At the r2SCAN level, Si solute at the Σ = 27 (115)[1-10] symmetrical tilt boundary in face-centred cubic Cu (substitutional at Cu site, 1.0 solute atoms/nm²) (remark: may depend on the cell's size) shows a shortest Si-Cu distance of 2.38 Å, a Bader charge of the Si solute of 0.11 e and an expansion normal to the boundary, relative to the clean one of -0.01 Å.